DFT results

When an orthorhombic As2In3N(100) slab [Imm2] (6.0 Å film) is calculated with HSE03, the ionization energy is 5.38 eV.

We ran GGA-PBEsol on trigonal Cu4GaIn3O8 [P-3m1] and found that its length of lattice vector a is 3.225 Å and its unit-cell parameter c is 23.10 Å.